Task: estimate the PET-OMat-S (machine-learned potential) result for the Ni-In compound Ni3In in Pm-3m, No. 221 (+1.8% shear strain between [110] and [001]).
Answer: energy relative to the unstrained cell 1.229 meV/atom and shear stress 1.669 GPa

Task: estimate the SOGGA11 result for delafossite AgAlO2 in R-3m, No. 166 (-1.6% uniaxial strain along [1-100]).
Answer: energy relative to the unstrained cell 2.746 meV/atom and uniaxial stress, positive in tension -4.353 GPa

Q: What does MACE-MPA-0 (machine-learned potential) give for potassium barium bismuth oxide (KBa2BiO5) in Immm, No. 71 (-1.5% biaxial strain in the (010) plane, other dimensions held)?
A: The energy relative to the unstrained cell is 4.931 meV/atom and the mean in-plane stress, positive in tension is -2.729 GPa.

Q: What does MACE-MPA-0 (machine-learned potential) give for the Y-Co-Zn compound Y4Co3Zn in Pmm2, No. 25 (+1% biaxial strain in the (010) plane, other dimensions held)?
A: The energy relative to the unstrained cell is 1.805 meV/atom and the mean in-plane stress, positive in tension is 1.339 GPa.

Q: What does MACE-MPA-0 (machine-learned potential) give for lithium lanthanum iron oxide (LiLa2FeO6) in R-3, No. 148 (-1% biaxial strain in the (11-20) plane) (remark: not the ground state)?
A: The energy relative to the unstrained cell is 1.471 meV/atom and the mean in-plane stress, positive in tension is -2.038 GPa.

Q: What does SevenNet-l3i5+D3(BJ) (machine-learned potential) give for Cu2ZnGeS2Te2 in C2, No. 5 (-1.2% biaxial strain in the (001) plane)?
A: The energy relative to the unstrained cell is 1.591 meV/atom and the mean in-plane stress, positive in tension is -0.955 GPa.

Task: estimate the MACE-MPA-0 (machine-learned potential) result for strontium copper fluoride (SrCu6F8) in R-3, No. 148 (+1.5% biaxial strain in the (0001) plane).
Answer: energy relative to the unstrained cell 1.311 meV/atom and mean in-plane stress, positive in tension 1.058 GPa

Q: What does PET-OMat-S (machine-learned potential) give for chalcopyrite CdGeAs2 in I-42d (-3.6% biaxial strain in the (100) plane, other dimensions held)?
A: The energy relative to the unstrained cell is 26.03 meV/atom and the mean in-plane stress, positive in tension is -4.786 GPa.

Task: estimate the r2SCAN+D3(BJ) result for ordered Hf0.5Zr0.5Se5 in Amm2, No. 38 (-2.4% biaxial strain in the (001) plane).
Answer: energy relative to the unstrained cell 12.62 meV/atom and mean in-plane stress, positive in tension -3.376 GPa

Q: What does LDA give for Rh2O3(II)-type In2O3 (+3.6% shear strain between [001] and [010])?
A: The energy relative to the unstrained cell is 2.887 meV/atom and the shear stress is 2.105 GPa.

Task: estimate the MACE-MPA-0 (machine-learned potential) result for CdHg3S2Te2 in R3m (+1% uniaxial strain along [1-100]).
Answer: energy relative to the unstrained cell 0.375 meV/atom and uniaxial stress, positive in tension 0.379 GPa

Q: What does HSE03 give for hafnium rhodium phosphide (HfRhP) in Pnma, No. 62 (-1.5% biaxial strain in the (001) plane)?
A: The energy relative to the unstrained cell is 8.742 meV/atom and the mean in-plane stress, positive in tension is -6.377 GPa.